Task: estimate the r2SCAN meta-GGA result for Rh3As2 in P21/m.
Answer: mean Bader basin volume V_Bader of Rh 16.9 Å^3 and mean Bader basin volume V_Bader of As 18.7 Å^3